According to r2SCAN+rVV10, the ligand transfer F* + AlH(CH3)2 → H* + AlF(CH3)2, which hands H to a top In atom (originally bonded to 6 F) on InF3(01-12) (in-plane supercell area: 1.17 nm2) (remark: not checked against measurements) has an adsorption energy before reaction (negative if bound) of -2.47 eV, a reaction energy (from the separated reactants to the separated products) of -0.66 eV, a reaction energy (from the separated reactants to the adsorbed products, before desorption) of -2.58 eV and a desorption energy of the gaseous product of 1.93 eV.
According to HSE06 ΔSCF on r2SCAN+rVV10 geometries, a surface N atom (bonded to 2 H, and to C of the adsorbate; donating an H bond to O; 1.7 Å above the adsorbate-free surface's top heavy atom) beside reacted W(CO)6 (turned into C6H2NO6W (with NH2 from the slab, on Hf)) on aminated m-HfO2(001) with 3.8 bridging NH2/nm² and 3.8 bridging OH/nm² (adsorption density 0.95 nm⁻²) (remark: its lab check passed, but had no case like this; the surface is metastable, as it has a lower form; other products may be lower) has a core-level N 1s binding energy (from the vacuum level of the adsorbate-free surface, calibrated to one measured line) of 404.33 eV.
According to HSE06 on r2SCAN+rVV10 geometries, orthorhombic antipolar Hf0.5Zr0.5O2 (space group No. 61, Pbca) containing scandium on 12.5% and tungsten on 6.25% of its cation sites (stress-free, Hf13Zr13Sc4W2O64 SQS supercell, one configuration) (remark: not checked against measurements) has a computed band gap (counting any defect levels) of 3.72 eV.
At the DD-PBE0 on HSE06 geometries level, the Ni_B defect in boron nitride in No. 216 (charge +1, spin 1, about Cs symmetry, nucleus: N with 3 B at 1.55 to 1.56 Å and 1 Ni at 1.77 Å, 1.77 Å from the atom with the most spin) shows an isotropic ¹⁴N hyperfine coupling a of 0.95 MHz, an axial ¹⁴N hyperfine coupling b (A∥ = a + 2b) of -3.00 MHz, a quadrupole coupling eQVzz/h of ¹⁴N of 3.23 MHz and a net spin on the atom (in its Voronoi cell) of -0.074 electrons.
At the PBEsol on HSE06 geometries level, the Hf_Ga defect in gallium phosphide (charge -1, spin 1, about C3v symmetry, nucleus: Ga with 4 P at 2.34 to 2.37 Å, 3.88 Å from the atom with the most spin, mean of 3 alike) shows a net spin on the atom (in its Voronoi cell) of 0.020 electrons.
At the LAK on r2SCAN geometries level, an O atom (bonded to 4 In; 3.00 Å from the defect) at interstitial H (charge -1; as H on metal; nearest metals Zn at 2.0 Å, In at 2.0 Å, Zn at 2.0 Å, Zn at 2.3 Å and Zn at 3.1 Å) in amorphous indium-zinc oxide (2:1 In:Zn) (remark: such values missed their lab check; a learned potential made the glass; it may ionize in a larger cell; usually not the lowest form at this charge) shows a quadrupole coupling C_Q of ¹⁷O of 1.92 MHz.
At the r2SCAN+rVV10 level, the reaction Si-O + H2S → Si-SH + H-O of one molecule with one Si-O bond in Si2N2O in the amorphous state (one typical bond, r = 1.64 Å, θ(Si–O–Si) = 114°, nearest neighbors of attacked Si: 1 O and 3 N, of leaving O: 2 Si) (remark: this method missed its lab check on reaction energies; a learned potential made the glass; other bonds change too; the attacked bond doesn't fully break) shows a free energy of reaction (each gas at 1 bar, 25 °C) of 3.36 eV, a free energy of reaction (each gas at 1 bar, 400 °C) of 4.05 eV and a free energy of reaction (each gas at 1 bar, 900 °C) of 4.95 eV.
At the r2SCAN+rVV10 level, the reaction O-H* + O-Al(iBu)2* → (O)2Al(iBu)* + isobutane (later ligand exchange; following O-H* + Al(iBu)3 → O-Al(iBu)2* + isobutane; the grafted Al is bonded to one O and one OH of the surface) on hydroxylated Al2O3(0001) of the α phase, with 15.3 bridging OH groups per nm² (computational cell spanning 1.37 nm^2) shows a highest occupied level of the slab (after the step, with any gaseous product gone, relative to vacuum) of -4.87 eV, a lowest unoccupied level of the slab (after the step, with any gaseous product gone, relative to vacuum) of -0.87 eV and a change in the cell's outward dipole (after the step, with any gaseous product gone, from the surface before the step) of 0.19 e Å.
At the PBEsol level, Al3Sc in Pm-3m (L12 structure, in biaxial tension in (110), equal strains in the plane, free along its normal) (remark: past the first instability in r2SCAN) shows a mean in-plane true stress (at 26% biaxial strain) of 15.3 GPa.
According to DD-PBE0 on HSE06 geometries, a Si_In-Va_P pair in indium phosphide (charge +1, spin 1/2, about Cs symmetry, nucleus: P with 4 In at 2.55 to 2.57 Å, 6.27 Å from the atom with the most spin) (remark: the isotropic part lacks core polarization) has an isotropic ³¹P hyperfine coupling a of 30.6 MHz and an axial ³¹P hyperfine coupling b (A∥ = a + 2b) of 6.53 MHz.
According to ωB97X-D3(BJ), the transition state of the gas-phase protolysis Ti(CH3CH(CH3)O)4 + HI → Ti(CH3CH(CH3)O)3I + CH3CH(CH3)OH (on the S = 0 spin surface) has a H-O distance (forming bond) of 1.53 Å and a H-O Mayer bond order (forming bond) of 0.12.
At the HSE06 level, a Ti_Si-Va_N pair in β-silicon nitride (N site type: 3 × Si at mean 1.73 Å, spin polarization 0 μB at q = -1 and 1 μB at q = -2, metastable minimum used for q = -2) (remark: such energies were too low in their lab check) shows a vertical emission energy if radiative (electron capture at charge -1) of 0.95 eV, a vertical photoionization energy (electron release from charge -2) of 2.23 eV, a vertical emission energy if radiative (hole capture at charge -2) of 3.53 eV and a vertical photoionization energy (hole release from charge -1) of 4.81 eV.
At the HSE06 level, a vanadium substitutional on yttrium in bixbyite yttrium oxide (Y site in a shell of 6 O, mean radius 2.28 Å, charge states +3 and +2 with net moments of 1 μB and 0 μB respectively) (remark: the host also self-traps holes; such energies were too low in their lab check) shows a vertical photoionization energy (hole release from charge +3) of 1.64 eV.
At the r²SCAN level, an O vacancy with added H near the interface of amorphous Al2O3 on β-Ga2O3(-201) (5.0 Å into the amorphous Al2O3 from interface 1) (remark: one site in one model; a lower structure may be missing; the passivant doesn't stay bonded at the defect; not checked against measurements) shows a binding energy (positive if bound) relative to a free H atom (Fermi level at the VBM of β-Ga2O3) of 4.13 eV and a binding energy (positive if bound) relative to a free H atom (Fermi level at mid-gap of β-Ga2O3) of 2.62 eV.
According to DD-RSH-CAM, the Rh_Y defect in trigonal yttrium oxyfluoride has a distance from the Rh atom to its nearest neighbour, O (charge 0) of 1.95 Å, a displacement of the Rh atom from the lattice site (charge 0) of 0.23 Å, a distance from the Rh atom to its nearest neighbour, O (charge -1) of 1.97 Å, a displacement of the Rh atom from the lattice site (charge -1) of 0.96 Å, a distance from the Rh atom to its nearest neighbour, O (charge -2) of 2.04 Å and a displacement of the Rh atom from the lattice site (charge -2) of 1.19 Å.
At the r²SCAN level, Cu substituting for Si at the Σ9 (221)[1-10] symmetric tilt grain boundary in fluorite CoSi2 (0.79 solute atoms per nm²) (remark: not checked against measurements) shows a segregation energy from the same sort of site in bulk CoSi2 (negative if bound) (most stable site) of -0.61 eV.
According to HSE06-D3(BJ)//r2SCAN+rVV10, the etch step (*O)3SiF + H2O(g) → (*O)2SiF(OH) + *OH (H2O breaking the Si-O back bond; once the site has reacted with 1 HF) on bare α-quartz SiO2(0001), closed by siloxane bridges (1.44 nm² cell) (remark: not checked against measurements) has an adsorption energy before reaction (negative if bound) of -0.25 eV, a reaction energy (from the separated reactants to the product) of 0.17 eV and a reaction energy (from the separated reactants to the product, at the best site found) of 0.06 eV.
According to r2SCAN+rVV10, monoclinic (P21/c) ZrO2 with Si on 3.12% of the cation sites and Ce on 3.12% of the cation sites (stress-free, one quasi-random Zr30SiCeO64 cell) has a monoclinic angle of 99.7 degrees and a volume per cation site of 35.41 Å³.
According to r2SCAN ΔSCF on HSE06 geometries, a Zr atom (bonded to 6 O at 2.03 to 2.49 Å and 1 N at 2.06 Å; bonded to the added N; 1.4 Å into the orthorhombic Hf0.5Zr0.5O2 from the interface) at an O vacancy with added N (charge -1; 0.3 Å into the orthorhombic Hf0.5Zr0.5O2 from the interface) in a stack of orthorhombic Hf0.5Zr0.5O2(100) on amorphous SiO2 (remark: atoms' shifts narrowly missed their lab check; one small model of the interface; the alloy is an ordered stand-in) has a core-level Zr 3d binding-energy shift (relative to the same atom without the defect) of -0.87 eV.
According to r2SCAN+rVV10, a surface Cu atom (bonded to 9 Cu, and to La of the adsorbate; level with the adsorbate-free surface's top heavy atom; one of 4 alike) beside reacted LaCp3 (split into C10H10La (on Cu) and C5H5 (on Cu)) on adsorbate-free Cu(111) (adsorption density 1.14 nm⁻²) (remark: other products may be lower) has a shortest bond length Cu-Cu of 2.49 Å, a longest bond length Cu-Cu of 2.53 Å and a bond length Cu-La (to the adsorbate) of 3.52 Å.
At the ωB97M-V/C-PCM//B3LYP-D4 level, the splitting of the germanium model compound GeH(OH)2-GeH3 at the Ge-Ge bond by the NH2O⁻ anion in water (explicit solvation by 3 further H2O, 1 mol dm⁻³ etchant, by an associative mechanism) (remark: this method missed its lab check; no saddle was found, so a constrained structure stands in for it) shows a Gibbs energy of the first transition state relative to the separated reactants (Ge-O forms, 25 °C) of 18.3 kJ/mol.
According to LAK on r2SCAN geometries, an O atom (bonded to 3 In; 3.01 Å from the defect) at interstitial H (charge +1; as a hydroxyl; nearest metals In at 2.6 Å, In at 2.6 Å, Zn at 2.7 Å, In at 2.8 Å and In at 3.3 Å) in amorphous mixed oxide of indium, gallium and zinc in the atomic proportions 10:1:1 (remark: such values missed their lab check; a learned potential made the glass) has a quadrupole coupling C_Q of ¹⁷O of 4.67 MHz.
According to r²SCAN, a B_C-Ge_Si pair in 4H-silicon carbide (4H polytype, -1 charge state, at the C site with 4 Si neighbors at 1.89 Å and the Si site with 4 C neighbors at 1.89–1.90 Å) has a Bader charge of Si (mean over 2 atoms 3.9 Å from the defect's centre) of 2.77 e.
At the r2SCAN+rVV10 level, Me3SiNMe2 on the clean IrO2(110) surface (molecularly adsorbed at 0.83 per nm²) (remark: this method missed its lab check; distant slab atoms move, so it may depend on the cell's size; the thin slab distorts; at best metastable, as a reacted form is lower in r2SCAN+rVV10) shows an adsorption energy (negative if bound) of -2.95 eV.